First-principles data

Q: What does r²SCAN give for a complex of a Zn vacancy and an Al-on-Ga substitution in IGZO [P2/m] (net charge -2, row-wise ordering of Ga and Zn atoms)?
A: The Bader charge of Zn (one atom 2.8 Å from the defect's centre) is 1.33 e, the Bader charge of O (one atom 3.1 Å from the defect's centre) is -1.29 e, the Bader charge of O (one atom 3.4 Å from the defect's centre) is -1.44 e, the Bader charge of Ga (one atom 3.5 Å from the defect's centre) is 1.93 e, the Bader charge of Zn (one atom 3.6 Å from the defect's centre) is 1.32 e and the Bader charge of O (one atom 3.6 Å from the defect's centre) is -1.27 e.